First-principles data

Within transition-state theory on ωB97M-V//r²SCAN+rVV10, MoF6 adsorbed on fluorine-functionalized amorphous HfO2 at a coverage of 6.7 F/nm² (surface cell area 1.19 nm²) (remark: not checked against measurements; includes a rearrangement of the surface; one patch of a glass that a learned potential made; the slab has a lower form) is found to have an Arrhenius E_des for intact molecular desorption at 250 °C of 1.60 eV, a decadic logarithm of the molecular desorption rate constant in s⁻¹ at 150 °C of -1.1, a decadic logarithm of the molecular desorption rate constant in s⁻¹ at 250 °C of 2.6, a decadic logarithm of the molecular desorption rate constant in s⁻¹ at 350 °C of 5.0 and a decadic logarithm of the molecular desorption rate constant in s⁻¹ at 450 °C of 6.8.
Within r²SCAN, the S-vacancy pair (S_Si–V_Si) in Si (net magnetization 1 μB (q = +1), 0 μB (q = 0)) (remark: the spin is unsure; a lower electronic state was found; such energies were too low in their lab check) is found to have a vertical luminescence energy for conduction-band electron capture, initial defect charge +1 of 0.18 eV, a vertical defect-to-conduction-band transition energy, initial charge 0 of 0.64 eV, a vertical photoluminescence energy for hole capture at charge 0 of 0.13 eV and a vertical photoionization energy for hole emission from charge state +1 of 0.59 eV.
Within transition-state theory on rev-vdW-DF2//r²SCAN+rVV10 (no better than guessing on published processes), the initial uptake of tricarbonyl(1,3-cyclohexadiene)ruthenium after the inhibitor acetylacetone (enol) (100 Pa; a full layer wherever it stays) on bare Ru(0001) versus methylated amorphous SiO2 (a model of SiOCH), with 2.8 Si-CH3 and 1.4 OH per nm² (precursor pressure of 10 Pa) (remark: this method missed its lab check on sticking probabilities; first steps on ideal surfaces, not a film's selectivity; one patch of a glass that a learned potential made; the limits are for a further step that takes 1 s or no time; the slab may have a lower form; this approach missed its lab check on selectivity; uptake on Ru(0001) is rough) is found to have a lower bound on the orders of magnitude by which uptake is faster on Ru(0001) than on SiOCH at 150 °C of -1.3, a lower bound on the orders of magnitude by which uptake is faster on Ru(0001) than on SiOCH at 250 °C of -1.0, a lower bound on the orders of magnitude by which uptake is faster on Ru(0001) than on SiOCH at 350 °C of -0.7, an upper end of the range of log10(rate on Ru(0001) / rate on SiOCH) for uptake at 150 °C of 1.1, an upper end of the range of log10(rate on Ru(0001) / rate on SiOCH) for uptake at 250 °C of 0.8 and an upper end of the range of log10(rate on Ru(0001) / rate on SiOCH) for uptake at 350 °C of 0.6.
Within HSE, Hf-site Y in free-standing 1T-HfS2 single layer is found to have a stable charge state at midgap Fermi level of -1 e, a maximum stable defect charge q_max of 1 e and a lower limit of the stable charge-state range of -1 e.
the reaction NH2* → NH* + H* on Mo(110) precovered with 12.5 NH per nm² (1.12 nm² cell) was studied in optB88-vdW//rev-vdW-DF2 (remark: the same calculation in rev-vdW-DF2 missed its lab check on clean surfaces' barriers; the barrier may be too high, as the path starts above the reactants' lowest state), where its activation energy from the adsorbed reactant equals 1.13 eV and its change in transition-state energy from the clean surface, with both energies relative to the gas equals 1.18 eV.
An O atom (neighbours Zn at 1.91 Å (which has 3 O), In at 2.00 Å (4 O), In at 2.13 Å (5 O); 2.77 Å from the defect) at an O vacancy holding one H (charge +1; as H on metal; the missing O was bonded to 1 In, 1 Ga and 2 Zn; nearest metals Ga at 1.9 Å, Zn at 2.4 Å, Zn at 2.5 Å, In at 2.8 Å and Ga at 3.3 Å) in amorphous InGaZnO4 generated with a cooling rate of 270 K/ps was studied in LAK ΔSCF on r²SCAN geometries (remark: not checked against measurements; a learned potential made the glass; without the cell's charged background, about 0.2 eV higher per unit of positive charge), where its O 1s core-level binding energy shift relative to the O average in the defect-free film equals -0.07 eV.
Within HSE, a V_Si defect near SiO2-covered Si(001) (model 3) (4-fold Si-coordinated site in Si, 2.0 Å away from interface 2, E_F = E_V(Si), μ from elemental Si) (remark: one site in one model; the defect moves or rebonds away from this site; includes a wider rearrangement of the stack; not checked against measurements) is found to have a defect formation energy in charge state -2 of 5.31 eV.
the reaction Al(CH3)2F* → Al(CH3)2* + F* on Al-terminated γ-TiAl(110) was studied in rev-vdW-DF2 (remark: this method puts whole depositions too far uphill), where its Δ_rE for separately adsorbed species equals 0.58 eV.
Within LAK on r²SCAN geometries, a Ga atom (neighbours O at 1.86, 1.86, 1.95 and 1.98 Å; nearest metal Ga at 2.81 Å; 1.9 Å from the defect) at an O vacancy (charge +1; the missing O was bonded to 3 Ga; nearest metals Ga at 1.8 Å, Ga at 1.9 Å, Ga at 2.7 Å, Ga at 3.4 Å and Zn at 3.4 Å) in amorphous GaZnO_x (Ga/Zn = 2/1) (remark: a learned potential made the glass; this form is never the stable one in HSE06) is found to have a s-orbital spin population in the atom's PAW sphere of 0.055 electrons, a l = 1 projected spin population in the atom's PAW augmentation sphere of 0.046 electrons and a d-projected spin population within the atomic PAW sphere of 0.010 electrons.
the aqueous equilibrium [GeF3]⁻ + F⁻ ⇌ [GeF4]²⁻ was studied in r²SCAN-D4/SMD//B3LYP-D4 with no outer waters (remark: the same calculation in ωB97M-V/SMD missed its lab check; the method's mean absolute error on like measurements is 8.8 log units), where its log10 of the stability constant at 25 °C equals -1.8.
Within r²SCAN-D4//ωB97X-D3(BJ), the gas-phase ionizing electron–ZrCl3(OSiH3) collision yielding ZrCl3 + SiH3O⁺ + 2e (fragment ion rearranged) (remark: not checked against measurements) is found to have a thermodynamic threshold (T = 0 K) of 11.93 eV.
H2PO4⁻-mediated Si–O bond scission in the SiO2 model cluster Si(OH)3-OSiH3 in water (3 additional explicit water molecules, 1 M etchant, associative pathway, not the lowest path found) was studied in ωB97M-V/C-PCM//B3LYP-D4 (remark: this method missed its lab check), where its activation free energy at 25 °C (largest rise from the reactants or any earlier minimum) equals 59.4 kJ mol⁻¹.
The C-H pair (C_O–H_i) in sapphire (Al2O3) (charge 0, C1 symmetry, atom: the defect's H, with 1 C and 1 Al as neighbours) was studied in r²SCAN, where its single-atom spring constant k_max along the stiffest direction with all other atoms clamped equals 34.3 eV/Å², its on-site force constant along the intermediate principal axis (all other atoms fixed) equals 5.00 eV/Å², its smallest eigenvalue of the on-site force-constant matrix with all other atoms held fixed equals 1.02 eV/Å² and its harmonic ZPE(H) − ZPE(D) equals 83 meV.
Within r²SCAN+rVV10 on r²SCAN geometries, a-SiOₓ, x = 1.5, with a single Sn interstitial (defect charge +2, E_F at mid-gap, mean over cells (lowest-energy site in each)) (remark: not checked against measurements; the glass is a bond-switching model) is found to have a solution energy with bulk tin as the reference state of 4.04 eV and a solution energy relative to a free Sn atom of 0.65 eV.
CH3F(ads) → CH3(ads) + F(ads) on the Ir(211) surface was studied in harmonic transition-state theory on RPBE//rev-vdW-DF2, where its log10 k_fwd (s⁻¹) at 200 °C equals -1.8, its log10 k_fwd (s⁻¹) at 300 °C equals 0.6, its log10 k_fwd (s⁻¹) at 400 °C equals 2.3, its log10 of the reverse rate constant in s⁻¹ at 300 °C, per site at unit coverages equals -9.5 and its log10 of the fraction of gas-phase collisions with the surface that lead to reaction at 300 °C equals -15.1.
the Co_2 cluster on α-cristobalite SiO2(101) with 4.9 Si-CH3 groups per nm² (most stable structure located, not reacted with the substrate) was studied in HSE06+D3(BJ)//r²SCAN+rVV10 (remark: the same calculation in r2SCAN+rVV10 missed its lab check; rests on an intact structure that is metastable against reacting with the surface), where its cohesive energy per atom of the adsorbed cluster, including its bonding to the surface, vs. free atoms (positive = bound) equals 1.03 eV.